Computed values

| crystal | space group | case | method | result |
|---|---|---|---|---|
| LiTa3B6 | P-1 | - | GGA-PBE | formation energy -0.60 eV/atom |
| Sm2Au2CdH2 | P4/mbm | - | r²SCAN | density 10.55 g/cm³; states at Fermi level 0.515 per eV per atom |
| Tl$_{2}$PbCdSe$_{4}$ | C2 | compare: mixture | RPBE | volume in RPBE 31.57 Å³ per atom; formation energy in RPBE -0.340 eV per atom |
| MgInAlTe4 | I-4 | - | HSE | computed band gap 2.26 eV |
| K2NaNi3O6 | C2/m | - | r2SCAN+U | density 4.64 g/cm³ |
| Lu$_{3}$O$_{4}$Br | P4/mmm | - | GGA-PBE | magnetic moment 0.00 μB/atom |
| YMgPt$_{2}$ | Fm$\bar{3}$m | - | r²SCAN | magnetic moment 0.00 μB/atom |
| ordered GeTe$_{0.5}$S$_{0.5}$ | Pmc2$_{1}$ | - | GGA-PBE | volume 26.0 Å³/atom |
| Ta$_{3}$Os$_{3}$BeSi$_{2}$ | P$\bar{6}$2m | - | r²SCAN | volume 14.2 Å³/atom |
| Cs$_{2}$RbLuF$_{6}$ | R$\bar{3}$ | - | HSE | magnetic moment 0.00 μB/atom |
| LuFeNi$_{4}$ | P$\bar{6}$m2 | - | r²SCAN | volume 13.3 Å³/atom |
| TlCuSb2Te4 | Cmc21 | - | GGA-PBEsol | magnetic moment 0.00 μB/atom |
| ordered Rb$_{1.5}$K$_{0.5}$NaP | P3m1 | - | an optimally tuned hybrid (PBE-based, with a spin-orbit correction) | computed excess of the least direct gap over the band gap, by the optimally tuned hybrid 0.00 eV |
| MnReI6 | P-31m | - | r2SCAN+U+rVV10 | largest atomic moment 4.53 μB; magnetisation 0.00 T |
| Mg$_{3}$Ta$_{6}$O$_{11}$ | P$\bar{3}$m1 | NSP calculation | r²SCAN | volume 11.2 Å³/atom |
| RaB2O3F2 | P31m | - | HSE | computed band gap 7.90 eV |